Calculated properties

BaIrIn2 in Cmcm, (001) surface, 8.1 Å film | HSE03+SOC | average DOS within approximately ±0.2 eV of the Fermi level 0.551 states/eV per atom
Ag₂Cu₅ in R-3m | PBEsol | average DOS within approximately ±0.2 eV of the Fermi level 0.289 states/eV per atom | shear modulus (VRH average) 45.86 GPa | isotropic Young's modulus in the Voigt–Reuss–Hill (VRH) scheme 124.6 GPa | C11 226.2 GPa | C12 116.0 GPa | C13 100.1 GPa